DFT results

With DFT (r2SCAN), we obtain for a Ti vacancy in a stack of amorphous HfO2 between TiN(001) electrodes with 5.2 more O per nm² (4.3 Å deep in the electrode from interface 1, site with 6 N nearest neighbours, areal density 8.6×10¹³ cm⁻²) (remark: one site in one model; not checked against measurements) an E$_{f}$ at the electrode's Fermi level vs. hcp Ti of 3.22 eV.